First-principles data

TM gives intermetallic BaRh2Zn (R-3m, rhombohedral) a density of states within about 0.4 eV of the Fermi level of 0.764 states/eV per atom. vdW-DF-C09 gives TiMnGa4 (P4/mmm) a density of states within about 0.4 eV of the Fermi level of 0.341 states/eV per atom. hybrid DFT (HSE06) predicts that Ni substituting for Au (site 3 of 3) in Ca2Au4Zn3Ga (C222) (1 in 12) (remark: doubtful: it relaxed to a cell whose proportions differ from the given one's by over 8%) has a density of states within about 0.4 eV of the Fermi level of 0.321 states/eV per atom. optB88-vdW predicts that an Al-on-Ge substitution (4-fold site) in lanthanum silver zinc germanide La2AgZn4Ge3 (C222, orthorhombic) (site fraction 1/9) has a density of states within about 0.4 eV of the Fermi level of 0.331 states/eV per atom. TM predicts that a neutral vacancy on the Al sublattice (site 2 of 3) in intermetallic Zr2NiAl8 (P4/mmm, tetragonal) (supercell size: 33 atoms) has a density of states within about 0.4 eV of the Fermi level of 0.355 states/eV per atom. vdW-DF2 predicts that a neutral vacancy on the Pt sublattice (site 2 of 2) in ruthenium platinum nickel germanide RuPt4NiGe4 (Amm2, orthorhombic) (supercell size: 30 atoms) has a density of states within about 0.4 eV of the Fermi level of 0.488 states/eV per atom. DFT (PBEsol) gives a neutral Pt-on-Y antisite in YRhPtSi2 (P4/nmm) (40-atom cell) a density of states within about 0.4 eV of the Fermi level of 0.358 states/eV per atom. DFT (PBEsol) gives a neutral Ga-on-Sc antisite (next to 4 Ga, 1 Pd and 3 Rh) in Sc4RhPdGa2 (R-3m) (32-atom cell) a density of states within about 0.4 eV of the Fermi level of 0.637 states/eV per atom. DFT (PBEsol) predicts that a neutral vacancy on the Sn sublattice (site 1 of 4) in intermetallic ZrMn6GaSn5 (P-6m2, hexagonal) (supercell size: 39 atoms) has a density of states within about 0.4 eV of the Fermi level of 0.729 states/eV per atom, a spin polarisation near the Fermi level of -5.15 % and a largest spin moment on one atom of 2.436 μB. DFT (PBEsol) predicts that the hafnium oxide Hf2O (Pnnm, orthorhombic) has a density of states within about 0.4 eV of the Fermi level of 0.371 states/eV per atom. optB88-vdW gives the calcium gold silicide Ca4Au5Si3 (Cm, monoclinic) (remark: doubtful: the average over energy may be far from the value at the Fermi level itself, and can even change the other way) a density of states within about 0.4 eV of the Fermi level of 0.340 states/eV per atom. DFT (r2SCAN) gives Li8Rh4Al3Ga (P-43m) a density of states within about 0.4 eV of the Fermi level of 0.287 states/eV per atom and an energy of mixing from Li2RhGa and Li2RhAl in the F-43m structure of -1.039 meV/atom. r2SCAN+rVV10 gives the tantalum palladium selenide Ta2PdSe6 (C2/m, monoclinic) a density of states within about 0.4 eV of the Fermi level of 0.152 states/eV per atom. DFT (PBEsol) gives ordered Cs2.5K0.5Bi (P-6m2, hexagonal) a density of states within about 0.4 eV of the Fermi level of 0.517 states/eV per atom. rev-vdW-DF2 predicts that a Pt-on-Ti substitution in Ti2AlC MAX phase (doped with 25% platinum) has a density of states within about 0.4 eV of the Fermi level of 0.529 states/eV per atom. optB88-vdW predicts that a Si-on-Bi substitution in silver bismuth antimonide Ag4BiSb (F-43m, cubic) (site fraction 1/4) has a density of states within about 0.4 eV of the Fermi level of 0.415 states/eV per atom. DFT (r2SCAN) gives Ga substituting for As in Ni5SiAs (P4/mmm) (1 in 4) a density of states within about 0.4 eV of the Fermi level of 0.412 states/eV per atom. AM05 gives Au substituting for Pd in TiPdNi4 (F-43m) (1 in 4) a density of states within about 0.4 eV of the Fermi level of 1.067 states/eV per atom. OFR2 gives Nb2MoSe2Te4 (P3m1, trigonal) a density of states within about 0.4 eV of the Fermi level of 0.627 states/eV per atom. HSEsol gives neutral antisite Sn on the Ga sublattice in zinc gallium tin antimonide ZnGaSnSb3 (Imm2, orthorhombic) (supercell size: 30 atoms) (remark: doubtful) a density of states within about 0.4 eV of the Fermi level of 0.140 states/eV per atom. hybrid DFT (HSE06) gives a S-on-O substitution (4-fold site) in sodium barium tantalum oxide NaBa2Ta3O9 (P-3m1, trigonal) (site fraction 1/18) a density of states within about 0.4 eV of the Fermi level of 0.181 states/eV per atom. v2-sregTM predicts that the actinium vanadium aluminum oxide Ac2VAlO6 (Fm-3m, cubic) has a density of states within about 0.4 eV of the Fermi level of 0.344 states/eV per atom, a spin polarisation near the Fermi level of 100 % and a largest spin moment on one atom of 1.763 μB. hybrid DFT (HSE06) predicts that an Al-on-Ga substitution (7-fold site) in barium gallium oxide Ba4Ga2O (P21/m, monoclinic) (site fraction 1/8) has a density of states within about 0.4 eV of the Fermi level of 0.614 states/eV per atom. hybrid DFT (HSE06) predicts that V8SO15 (Imm2) has a density of states within about 0.4 eV of the Fermi level of 0.030 states/eV per atom, a spin polarisation near the Fermi level of 100 % and a largest spin moment on one atom of 1.133 μB.